DFT results

rhombohedral YOF by Boltzmann equation in the hybrid HSE06 → relative weight of the Wigner coherence term in κ_lat at 300 K (BTE with the HSE06 hybrid functional) 6.41 %, anisotropy factor κ_lat(max)/κ_lat(min) at T = 300 K from the BTE with the HSE06 hybrid functional 1.52, lowest principal lattice thermal conductivity (LTC) at 300 K from an HSE06 phonon BTE calculation 4.62 W/mK, HSE06 average phonon linewidth-to-frequency ratio at 300 K 3.1 %, orientationally averaged κph at T = 300 K from the BTE with HSE06 force constants 6.24 W/mK
Al2Si2O7 (C2/c) by Boltzmann equation in the hybrid HSE06 → relative weight of the Wigner coherence term in κ_lat at 300 K (BTE with the HSE06 hybrid functional) 2.55 %, anisotropy factor κ_lat(max)/κ_lat(min) at T = 300 K from the BTE with the HSE06 hybrid functional 1.15, lowest principal lattice thermal conductivity (LTC) at 300 K from an HSE06 phonon BTE calculation 20.47 W/mK, HSE06 average phonon linewidth-to-frequency ratio at 300 K 0.8 %, orientationally averaged κph at T = 300 K from the BTE with HSE06 force constants 21.69 W/mK
La4O4Se2S (Amm2) by Boltzmann equation in the hybrid HSE06 → relative weight of the Wigner coherence term in κ_lat at 300 K (BTE with the HSE06 hybrid functional) 6.51 %, anisotropy factor κ_lat(max)/κ_lat(min) at T = 300 K from the BTE with the HSE06 hybrid functional 2.57, κL along the lowest-κL direction (HSE06, 300 K) 2.05 W/mK, mean ratio of phonon linewidth to phonon frequency at 300 K from the Boltzmann equation with HSE06 force constants 2.21 %, orientationally averaged κph at T = 300 K from the BTE with HSE06 force constants 3.74 W/mK
LiTa3O8 (C2/c) by Boltzmann equation in the hybrid HSE06 → relative weight of the Wigner coherence term in κ_lat at 300 K (BTE with the HSE06 hybrid functional) 19.92 %, HSE06 anisotropy ratio (max/min) of the lattice thermal conductivity at 300 K 1.37, κL along the lowest-κL direction (HSE06, 300 K) 2.45 W/mK, HSE06 average phonon linewidth-to-frequency ratio at 300 K 4.2 %, orientationally averaged κph at T = 300 K from the BTE with HSE06 force constants 2.76 W/mK
aragonite-type EuCO3 by Boltzmann equation in the hybrid HSE06 → relative weight of the Wigner coherence term in κ_lat at 300 K (BTE with the HSE06 hybrid functional) 12.28 %, HSE06 average phonon linewidth-to-frequency ratio at 300 K 5.8 %
ZnMnF6 (R-3) by Boltzmann equation in the hybrid HSE06 → relative weight of the Wigner coherence term in κ_lat at 300 K (BTE with the HSE06 hybrid functional) 8.46 %, mean ratio of phonon linewidth to phonon frequency at 300 K from the Boltzmann equation with HSE06 force constants 3.61 %
Mg3ZnTe4 (P-43m) by Boltzmann equation in the hybrid HSE06 → relative weight of the Wigner coherence term in κ_lat at 300 K (BTE with the HSE06 hybrid functional) 1.04 %, anisotropy factor κ_lat(max)/κ_lat(min) at T = 300 K from the BTE with the HSE06 hybrid functional 1.00, lowest principal lattice thermal conductivity (LTC) at 300 K from an HSE06 phonon BTE calculation 11.39 W/mK, mean ratio of phonon linewidth to phonon frequency at 300 K from the Boltzmann equation with HSE06 force constants 0.94 %, orientationally averaged κph at T = 300 K from the BTE with HSE06 force constants 11.39 W/mK, average lattice thermal conductivity at 300 K for a grain size of 20 nm (HSE06) 2.31 W/mK
CdP4 (P2_1/c) by Boltzmann equation in the hybrid HSE06 → relative weight of the Wigner coherence term in κ_lat at 300 K (BTE with the HSE06 hybrid functional) 13.88 %, anisotropy factor κ_lat(max)/κ_lat(min) at T = 300 K from the BTE with the HSE06 hybrid functional 2.34, lowest principal lattice thermal conductivity (LTC) at 300 K from an HSE06 phonon BTE calculation 0.56 W/mK, mean ratio of phonon linewidth to phonon frequency at 300 K from the Boltzmann equation with HSE06 force constants 6.78 %, κl,avg (HSE06, T = 300 K) 1.01 W/mK